Computed values

Crystal & System & Functional & Remark & Result \\
\hline
α-cristobalite SiO2(101) with 4.9 single silanols per nm² & reaction O-SiHMe2* + NH3 → O-SiMe2(NH2)* + H2 (co-reactant's ligand exchange; following O-H* + SiH2Me2 → O-SiHMe2* + H2; the grafted Si is bonded to one O of the surface), 1.63 nm² cell & transition-state theory on RPBE//r2SCAN+rVV10 & r2SCAN+rVV10 missed its lab check on barriers & log10 of the rate constant of crossing the barrier in s⁻¹ (from the adsorbed state, 300 °C) -2.2; log10 of the rate constant of crossing the barrier in s⁻¹ (from the adsorbed state, 400 °C) -0.3 \\
CH$_3$C(C)C(CH)CH$_3$ adsorbate on the Al/Ru-terminated RuAl(110) facet & - & r2SCAN+rVV10//rev-vdW-DF2 & the same calculation in rev-vdW-DF2 missed its lab check; the slab's lower magnetic state isn't used & formation energy (against CH4(g) and H2(g)) 5.38 eV \\